Calculated properties

Calculations on Ga0.75Sc0.25N (wurtzite), Y content 16.7% of cation sites (relaxed lattice parameters and positions (zero stress), one Ga28Sc12Y8N48 SQS, no configurational averaging) with r²SCAN+rVV10 (remark: this method missed its lab check) yield an ε_∞ perpendicular to c of 5.96 and an optical dielectric constant along the c-axis of 6.08.

With r2SCAN meta-GGA, we obtain for H at an interstitial site in low-density amorphous InGaZnO4, ρ = 4.75 g cm⁻³ (site-averaged, O coordinated to 3 In) (remark: a learned potential made the glass; not checked against measurements) a ΔE vs the average O site for the +1 charge state of -0.16 eV.

Calculations on the etch step (*Si)SiCl3 + Cl(g) → *Si• + SiCl4(g) (Cl• breaking the last Si-Si back bond; once the site has reacted with 2 HCl) on Si(111) with every top Si atom bearing a single H (1.15 nm² supercell) with rev-vdW-DF2//r²SCAN+rVV10 (remark: not checked against measurements; without the halogen atom's spin-orbit coupling) yield an adsorption energy before reaction (negative if bound) of -0.44 eV.

With transition-state theory with Eckart tunneling on r²SCAN-D4//ωB97X-D3(BJ), we obtain for the gas-phase abstraction Mo(PhEt)2 + H → Mo(cyclo[C(CH2CH2)CHCHCHCHCH])(PhEt) + H2 (PhEt: ethylbenzene) (remark: not checked against measurements) a base-10 logarithm of the limiting high-pressure rate constant k_∞ in cm³ molecule⁻¹ s⁻¹ at 100 °C of -12.6, a base-10 logarithm of the limiting high-pressure rate constant k_∞ in cm³ molecule⁻¹ s⁻¹ at 200 °C of -12.2, a base-10 logarithm of the limiting high-pressure rate constant k_∞ in cm³ molecule⁻¹ s⁻¹ at 300 °C of -11.9 and a base-10 logarithm of the limiting high-pressure rate constant k_∞ in cm³ molecule⁻¹ s⁻¹ at 400 °C of -11.6.

With r²SCAN+rVV10, we obtain for pseudomorphic Hf on 1L-MoS2 a lattice mismatch strain with respect to the film's own hcp (0001) (positive for a film in tension) of -0.4 %.

Calculations on substitutional S on W sites at the (114)[1-10] symmetric tilt grain boundary of C11b-WSi2 (substituted for W where the boundary is most open, one solute atom per 0.82 nm² of grain boundary) with r2SCAN meta-GGA (remark: not checked against measurements; the solute relaxes over 1 Å off that site) yield an impurity segregation energy with respect to a substitutional lattice site in bulk WSi2 (negative if bound) of -2.27 eV.

Calculations on gaseous 1,3-C4F6 (name: hexafluoro-1,3-butadiene) with CCSD(T)//ωB97X-D3(BJ) (remark: not checked against measurements) yield a vertical electron detachment energy of the anion of 1.61 eV.

Calculations on a Ge dangling bond (backed by three Ge) with N in place of the Ge near the interface of Al2O3 on Ge(001) (0.5 Å into the Ge from interface 2, the lower (001) face of Ge against Al2O3) with TASK (remark: one site in one model; shallow levels aren't counted) yield an equilibrium charge state at E_F = E_VBM of Ge of 0.00 e and a stable defect charge at the n-type limit of the Ge gap (E_F = E_CBM) of -1 e.

With LDA on r²SCAN+rVV10 geometries, we obtain for a nonpolar o-phase (Pbcn) ZrO2 (011) film with 3 layers of metal ions and vacuum on both sides (indices in the a, b, c = 5.0, 5.6, 5.2 Å setting, adsorbate-free) (remark: not checked against measurements) an energy of the parent bulk crystal relative to the bulk monoclinic (P21/c) phase of 198.1 meV per cation.

With r²SCAN+rVV10, we obtain for polar orthorhombic Hf0.5Zr0.5O2 with Ge substituting for 6.25% of the cations (Hf15Zr15Ge2O64 SQS (one configuration), (111) film, in-plane strain -1% biaxial, single domain, long axis labelled 1, polarization axis labelled 3 with its sense taken from the fluorite parent) (remark: not checked against measurements) an elastic stiffness C11 of 341 GPa, an elastic stiffness C22 of 390 GPa, an elastic stiffness C33 of 392 GPa, an elastic stiffness C23 of 135 GPa, an elastic stiffness C13 of 106 GPa and an elastic stiffness C12 of 134 GPa.

With B2GP-PLYP-D3(BJ)//ωB97X-D3(BJ), we obtain for gaseous NbMe3 (name: trimethylniobium) (remark: not checked against measurements) a vertical IP of 6.88 eV, an IE_ad of 6.33 eV, a vertical first electron affinity of 0.38 eV, an electron affinity (adiabatic) of 0.66 eV and a vertical electron detachment energy of the anion of 0.88 eV.

With r²SCAN+rVV10 on r²SCAN geometries, we obtain for the recoil ejection of Mo from the surface of initially clean Mo(110) surface with H at a coverage of 3.6 × 10¹⁴ cm⁻² (kick along the outward normal to the Mo atom, which has 10 Mo-Mo and 1 Mo-H bonds to the surface and lies 1.07 Å below the highest atom, 0.84 nm² cell at 0 K) (remark: the same calculation in r2SCAN missed its lab check on differences between elements' cohesive energies) a frozen-geometry removal energy E_rem of neutral Mo of 7.89 eV.